DFT results

amorphous multicomponent oxide with In, Ga and Zn cations in a mole ratio of 2:2:1, O atom (bonded to 1 In, 1 Ga and 1 Zn; 3.88 Å from the defect) at interstitial H (charge +1; as a hydroxyl; nearest metals In at 2.5 Å, In at 2.7 Å, In at 2.7 Å, In at 2.7 Å and Zn at 2.7 Å) | HSE06 on r²SCAN geometries (remark: such values missed their lab check; a learned potential made the glass; includes a lasting rearrangement of the glass) | quadrupole coupling C_Q of ¹⁷O: 4.71 MHz
amorphous multicomponent oxide with In, Ga and Zn cations in a mole ratio of 10:1:1, O atom (bonded to 3 In and 1 Zn; 3.60 Å from the defect) at an O vacancy (charge 0; the missing O was bonded to 2 In and 1 Ga; nearest metals Ga at 1.8 Å, In at 2.1 Å, In at 2.6 Å, In at 3.1 Å and In at 3.2 Å) | HSE06 on r²SCAN geometries (remark: such values missed their lab check; a learned potential made the glass; it may ionize in a larger cell) | quadrupole coupling C_Q of ¹⁷O: 2.20 MHz
amorphous form of InGaZnO4, O atom (bonded to 1 In, 1 Ga and 1 Zn; 3.60 Å from the defect) at an O vacancy (charge +2; the missing O was bonded to 1 In, 1 Ga and 1 Zn; nearest metals Ga at 2.1 Å, Zn at 2.1 Å, In at 2.5 Å, Ga at 3.0 Å and Zn at 3.4 Å) | DFT (r2SCAN) (remark: such values missed their lab check; a learned potential made the glass) | quadrupole coupling C_Q of ¹⁷O: 5.53 MHz | field-gradient asymmetry η: 0.59
amorphous In-Zn-O with In:Zn = 1:2, O atom (neighbours Zn at 1.91 Å (which has 3 O), Zn at 1.92 Å (4 O), Zn at 2.05 Å (4 O), In at 2.13 Å (6 O); 2.56 Å from the defect) at an O vacancy holding one H (charge +1; as H on metal; the missing O was bonded to 2 In and 2 Zn; nearest metals Zn at 1.9 Å, In at 2.1 Å, In at 2.3 Å, Zn at 2.9 Å and Zn at 3.5 Å) | LAK on r²SCAN geometries (remark: such values missed their lab check; a learned potential made the glass; the sign means little, as η is near 1) | quadrupole coupling C_Q of ¹⁷O: -1.99 MHz | field-gradient asymmetry η: 0.96
amorphous multicomponent oxide with In, Ga and Zn cations in a mole ratio of 5:1:3, O atom (bonded to 2 In and 2 Zn; 3.03 Å from the defect) at an O vacancy (charge +2; the missing O was bonded to 2 In, 1 Ga and 1 Zn; nearest metals In at 2.3 Å, In at 2.3 Å, Zn at 2.5 Å, Ga at 2.9 Å and In at 3.3 Å) | HSE06 on r²SCAN geometries (remark: such values missed their lab check; a learned potential made the glass; the structure isn't a minimum in HSE06; includes a lasting rearrangement of the glass) | quadrupole coupling C_Q of ¹⁷O: 2.06 MHz
amorphous multicomponent oxide with In, Ga and Zn cations in a mole ratio of 3:2:1, O atom (bonded to 2 In and 1 Ga; 3.62 Å from the defect) at interstitial H (charge +1; as a hydroxyl; nearest metals In at 2.5 Å, In at 2.7 Å, In at 2.7 Å, In at 2.9 Å and Ga at 2.9 Å) | DFT (r2SCAN) (remark: such values missed their lab check; a learned potential made the glass) | quadrupole coupling C_Q of ¹⁷O: 3.35 MHz | field-gradient asymmetry η: 0.80
amorphous multicomponent oxide with In, Ga and Zn cations in a mole ratio of 3:1:1, O atom (bonded to 2 In and 1 Ga; 2.84 Å from the defect) at an O vacancy holding two H (charge 0; as two H on metals; the missing O was bonded to 1 In and 3 Zn; nearest metals Zn at 1.9 Å, Zn at 2.1 Å, In at 2.1 Å, Zn at 2.8 Å and Zn at 3.3 Å) | LAK on r²SCAN geometries (remark: such values missed their lab check; a learned potential made the glass) | quadrupole coupling C_Q of ¹⁷O: 2.91 MHz
amorphous Ga-Zn-O with Ga:Zn = 2:1, O atom (neighbours Ga at 1.86 Å (which has 4 O), Ga at 1.93 Å (5 O), Ga at 1.99 Å (4 O); 2.18 Å from the defect) at an O vacancy holding one H (charge -1; as H on metal; the missing O was bonded to 3 Ga; nearest metals Ga at 1.9 Å, Ga at 1.9 Å, Ga at 2.3 Å, Zn at 3.2 Å and Ga at 3.3 Å) | HSE06 on r²SCAN geometries (remark: such values missed their lab check; a learned potential made the glass; metals trap two of the electrons, and in HSE06 such forms are almost never as stable as charge +1) | quadrupole coupling C_Q of ¹⁷O: 6.23 MHz | field-gradient asymmetry η: 0.43
amorphous multicomponent oxide with In, Ga and Zn cations in a mole ratio of 2:1:2, O atom (neighbours Ga at 1.81 Å (which has 4 O), In at 2.01 Å (4 O), Zn at 2.02 Å (4 O); 1.88 Å from the defect) at an O vacancy (charge +2; the missing O was bonded to 2 In, 1 Ga and 1 Zn; nearest metals Ga at 2.1 Å, Zn at 2.4 Å, In at 2.4 Å, In at 2.6 Å and Ga at 3.2 Å) | LAK on r²SCAN geometries (remark: such values missed their lab check; a learned potential made the glass) | quadrupole coupling C_Q of ¹⁷O: 4.83 MHz | field-gradient asymmetry η: 0.26
amorphous In-Ga-O with In:Ga = 1:1, O atom (bonded to 2 In and 1 Ga at 1.83 to 2.19 Å), undefected host, quenched structure no. 4 | LAK on r²SCAN geometries (remark: such values missed their lab check; a learned potential made the glass) | quadrupole coupling C_Q of ¹⁷O: 4.51 MHz
amorphous Ga-Zn oxide (Ga:Zn = 1:2), O atom (bonded to 1 Ga and 2 Zn; 2.92 Å from the defect) at an O vacancy holding one H (charge -1; as H on metal; the missing O was bonded to 2 Ga and 1 Zn; nearest metals Ga at 1.6 Å, Ga at 1.7 Å, Zn at 2.1 Å, Zn at 2.6 Å and Zn at 3.5 Å) | LAK on r²SCAN geometries (remark: such values missed their lab check; a learned potential made the glass; metals trap two of the electrons, and in HSE06 such forms are almost never as stable as charge +1) | quadrupole coupling C_Q of ¹⁷O: 5.00 MHz
amorphous In-Ga-O with In:Ga = 2:1, O atom (bonded to 3 In; 3.00 Å from the defect) at an O vacancy holding one H (charge +1; as H on metal; the missing O was bonded to 2 In and 1 Ga; nearest metals In at 1.9 Å, In at 2.1 Å, Ga at 2.6 Å, Ga at 3.1 Å and Ga at 3.3 Å) | LAK on r²SCAN geometries (remark: such values missed their lab check; a learned potential made the glass) | quadrupole coupling C_Q of ¹⁷O: 3.06 MHz
amorphous In-Ga-Zn oxide (In:Ga:Zn = 1:2:1), O atom (bonded to 2 In and 1 Ga; 3.05 Å from the defect) at interstitial H (charge -1; as a hydroxyl; nearest metals In at 2.5 Å, In at 2.6 Å, In at 2.6 Å, Ga at 2.9 Å and In at 3.0 Å) | DFT (r2SCAN) (remark: such values missed their lab check; a learned potential made the glass; it may ionize in a larger cell; metals trap two of the electrons, and in HSE06 such forms are almost never as stable as charge +1; includes a lasting rearrangement of the glass; the sign means little, as η is near 1) | quadrupole coupling C_Q of ¹⁷O: 3.12 MHz | field-gradient asymmetry η: 0.97
amorphous multicomponent oxide with In, Ga and Zn cations in a mole ratio of 2:1:1, O atom (bonded to 2 In, 1 Ga and 1 Zn; 3.95 Å from the defect) at interstitial H (charge -1; as H on metal; nearest metals Zn at 1.5 Å, Ga at 2.1 Å, In at 2.6 Å, In at 3.2 Å and Ga at 3.5 Å) | HSE06 on r²SCAN geometries (remark: such values missed their lab check; a learned potential made the glass; usually not the lowest form at this charge; the sign means little, as η is near 1) | quadrupole coupling C_Q of ¹⁷O: -0.95 MHz
amorphous In-Ga-Zn oxide (In:Ga:Zn = 4:2:3), O atom (of a hydroxyl; neighbours Zn at 2.01 Å (which has 4 O), Zn at 2.05 Å (5 O), In at 2.25 Å (4 O); H at 0.978 Å; 0.98 Å from the defect) at interstitial H (charge -1; as a hydroxyl; nearest metals Zn at 2.3 Å, Ga at 2.5 Å, Zn at 2.6 Å, In at 2.8 Å and Zn at 2.9 Å) | HSE06 on r²SCAN geometries (remark: such values missed their lab check; a learned potential made the glass; it may ionize in a larger cell; metals trap two of the electrons, and in HSE06 such forms are almost never as stable as charge +1; includes a lasting rearrangement of the glass) | quadrupole coupling C_Q of ¹⁷O: -5.29 MHz | field-gradient asymmetry η: 0.26
amorphous In-Zn-O with In:Zn = 1:1, O atom (bonded to 1 In and 3 Zn at 1.93 to 2.24 Å), undefected host, quenched structure no. 2 | LAK on r²SCAN geometries (remark: such values missed their lab check; a learned potential made the glass) | quadrupole coupling C_Q of ¹⁷O: 1.43 MHz
amorphous Ga-Zn-O with Ga:Zn = 1:5, O atom (bonded to 1 Ga and 3 Zn; 3.84 Å from the defect) at interstitial H (charge -1; as a hydroxyl; nearest metals Zn at 2.4 Å, Zn at 2.4 Å, Zn at 2.4 Å, Ga at 2.9 Å and Zn at 2.9 Å) | DFT (r2SCAN) (remark: such values missed their lab check; a learned potential made the glass; metals trap two of the electrons, and in HSE06 such forms are almost never as stable as charge +1; the sign means little, as η is near 1) | quadrupole coupling C_Q of ¹⁷O: -1.79 MHz | field-gradient asymmetry η: 0.91
amorphous In-Zn-O with In:Zn = 1:3, O atom (bonded to 2 In and 2 Zn; 3.39 Å from the defect) at an O vacancy (charge +2; the missing O was bonded to 4 Zn; nearest metals Zn at 2.4 Å, Zn at 2.5 Å, Zn at 2.6 Å, Zn at 2.6 Å and Zn at 3.3 Å) | LAK on r²SCAN geometries (remark: such values missed their lab check; a learned potential made the glass; includes a lasting rearrangement of the glass) | quadrupole coupling C_Q of ¹⁷O: 2.00 MHz
amorphous In-Ga-O with In:Ga = 3:1, O atom (bonded to 3 In; 3.08 Å from the defect) at interstitial H (charge -1; as a hydroxyl; nearest metals Ga at 2.5 Å, In at 2.6 Å, In at 2.9 Å, Ga at 3.0 Å and In at 3.1 Å) | LAK on r²SCAN geometries (remark: such values missed their lab check; a learned potential made the glass; metals trap two of the electrons, and in HSE06 such forms are almost never as stable as charge +1) | quadrupole coupling C_Q of ¹⁷O: 3.38 MHz
amorphous multicomponent oxide with In, Ga and Zn cations in a mole ratio of 3:1:2, O atom (bonded to 1 In and 3 Zn; to 1 In and 4 Zn without the defect; 2.91 Å from the defect) at an O vacancy holding one H (charge -1; as H on metal; the missing O was bonded to 2 In, 1 Ga and 1 Zn; nearest metals Zn at 1.9 Å, Ga at 2.0 Å, In at 2.1 Å, In at 2.4 Å and Ga at 3.4 Å) | LAK on r²SCAN geometries (remark: such values missed their lab check; a learned potential made the glass; it may ionize in a larger cell; metals trap two of the electrons, and in HSE06 such forms are almost never as stable as charge +1) | quadrupole coupling C_Q of ¹⁷O: 1.50 MHz
amorphous multicomponent oxide with In, Ga and Zn cations in a mole ratio of 4:1:1, O atom (bonded to 1 In, 1 Ga and 2 Zn at 1.81 to 2.17 Å), undefected host, quenched structure no. 2 | LAK on r²SCAN geometries (remark: such values missed their lab check; a learned potential made the glass) | quadrupole coupling C_Q of ¹⁷O: 2.95 MHz